Within DFT-r2SCAN, Ni₆WTa [Pmm2, no. 25] is found to have a V/N of 11.8 Å³ per atom.
Co₅FeMn₆ [Immm, no. 71] was studied in DFT-r2SCAN, where its unscreened plasma frequency equals 2.75 eV, its RMS Fermi velocity equals 2.51 ×10⁵ m/s, its figure of merit ρ_0λ equals 18.3 ×10⁻¹⁶ Ω m², its ω_p,min equals 2.66 eV, its largest intraband plasma frequency equals 2.91 eV and its resistivity–mean free path product along the best axis equals 16.2 ×10⁻¹⁶ Ω m².